At the optB86b-vdW on r2SCAN geometries level, interstitial tungsten diffusion in NbC (space group Fm3̄m, No. 225) (remark: not checked against measurements) shows a migration barrier (in all three dimensions) of 0.35 eV and a solution energy at the highest saddle (against bulk W) of 10.52 eV. At the r2SCAN level, the CuAl(100) surface Cu vacancy (C2/m, Al/Cu-terminated) (ideal bulk cut, most stable termination, unit cell with β = 125°) (remark: this method missed its lab check on pure metals' adatoms; this ideal face wouldn't be stable in equilibrium) shows a migration barrier (along [0-10]) of 0.99 eV. At the r2SCAN level, interstitial hafnium diffusion in 4H-SiC (space group P6₃mc, No. 186) (path: the lowest for long-range travel within one plane, charge +4) (remark: not checked against measurements) shows a migration barrier of 2.38 eV. At the r2SCAN level, diffusion of the Ti vacancy in bulk C54 TiSi2 (remark: this method missed its lab check) shows a migration barrier of 3.84 eV. At the HSE06 level, Cu migration by the interstitial mechanism in HfZrO4 (space group Pc) (an ordered alloy, path: the lowest for long-range travel along one line, charge +2) (remark: not checked against measurements) shows a migration barrier of 2.06 eV. At the HSE06 on r2SCAN geometries level, interstitial cobalt diffusion in Nb₂N (space group P3̄1m, No. 162) (remark: not checked against measurements; a lower path may be missing; a hybrid on so coarse a k-mesh is unreliable in a metal) shows a migration barrier (within the (001) plane) of 1.02 eV. At the PBEsol on r2SCAN geometries level, vacancy-mediated aluminum diffusion in Ta₂N (space group P3̄1m, No. 162) (substituting for Ta, as a complex with a vacant Ta site) (remark: not checked against measurements; activation energies built on it missed their lab check) shows a migration barrier (within the (001) plane) of 3.56 eV, a upper bound on the migration barrier (in all three dimensions) of 3.90 eV and a top of the highest hop in which the guest moves (above the lowest guest-vacancy pair) of 0.93 eV. At the r2SCAN level, interstitial ruthenium diffusion in BN (space group F4̄3m, No. 216) (path: the lowest for long-range travel, charge +2) (remark: not checked against measurements) shows a migration barrier of 3.66 eV, a migration volume (positive if pressure raises the barrier) of -1.6 Å³, a slope of the migration barrier with tensile biaxial strain in the (001) plane (minimum over orientations) of -53 meV/%, a slope of the migration barrier with tensile biaxial strain in the (001) plane (maximum over orientations) of 133 meV/%, a slope of the migration barrier with tensile strain under uniaxial stress along [110] (minimum over orientations) of -78 meV/% and a slope of the migration barrier with tensile strain under uniaxial stress along [110] (maximum over orientations) of 110 meV/%. At the r2SCAN level, vacancy-mediated silver diffusion in TaC (space group Fm3̄m, No. 225) (substituting for Ta, as a complex with a vacant Ta site) (remark: not checked against measurements; activation energies built on it missed their lab check) shows a migration barrier (in all three dimensions) of 4.60 eV and a top of the highest hop in which the guest moves (above the lowest guest-vacancy pair) of 0.67 eV. At the PBEsol on r2SCAN geometries level, interstitial tungsten diffusion in TiC (space group Fm3̄m, No. 225) (remark: not checked against measurements; a lower, disordered structure isn't counted) shows a migration barrier (in all three dimensions) of 1.87 eV, a solution energy at the highest saddle (against bulk W) of 10.89 eV, an energy of the true interstitial above the lowest form, where it takes a host atom's site of 1.59 eV and a migration barrier as a true interstitial, never resting on a host atom's site of 0.96 eV. According to RPBE, the V-site vacancy at the Si/V-terminated (0001) facet of VSi₂ (C40) (ideal truncation of the bulk crystal) (remark: the same calculation in r2SCAN missed its lab check on pure metals' adatoms; a lower path may exist; uses lower magnetic states in which it wasn't relaxed; this ideal face wouldn't be stable in equilibrium; the path runs obliquely to this direction) has a migration barrier (along the slower of two perpendicular surface axes) of 2.21 eV and a migration barrier (along the faster of two perpendicular surface axes) of 2.21 eV. According to PBEsol, interstitial cobalt diffusion in Si (path: the lowest for long-range travel, charge +1) has a migration barrier of 0.37 eV. According to PBEsol, the Al vacancy on Al-terminated D022 Al3Nb(101) (ideal cut, lowest-energy termination) (remark: the same calculation in r2SCAN missed its lab check on pure metals' adatoms; this ideal face wouldn't be stable in equilibrium) has a migration barrier (along [010]) of 0.73 eV and a migration barrier (across [010]) of 0.81 eV. According to PBEsol, diffusion of the interstitial Al along the Σ3 (112)[1-10] symmetric tilt grain boundary in rock-salt TiN (remark: not checked against measurements) has a migration barrier (along [1-10]) of 2.36 eV. According to r2SCAN, interstitial aluminum diffusion in anatase (TiO₂) (path: the lowest for long-range travel, charge +3) (remark: not checked against measurements) has a migration barrier of 1.10 eV, a migration volume (positive if pressure raises the barrier) of -0.7 Å³, a slope of the migration barrier with tensile biaxial strain in the (001) plane of -28 meV/%, a slope of the migration barrier with tensile strain under uniaxial stress along [100] (minimum over orientations) of -63 meV/% and a slope of the migration barrier with tensile strain under uniaxial stress along [100] (maximum over orientations) of 41 meV/%. According to PBEsol, Au migration by the vacancy mechanism in Cu (space group Fm-3m) (path: the lowest for long-range travel, on Cu's site, paired with a vacancy of Cu) has a migration barrier of 0.83 eV.